| Crystal | Case | Method | Remark | Adsorption energy (negative if bound) [eV] |
|---|---|---|---|---|
| SiMe3F adsorbed on α-cristobalite SiO2(101) with 2.4 OSiMe3 and 2.4 OH per nm² | molecular adsorption, coverage 0.61 nm⁻² | RPBE-D3//r2SCAN+rVV10 | not checked against measurements; distant slab atoms move, so it may depend on the cell's size; one of several forms of this termination | -0.36 |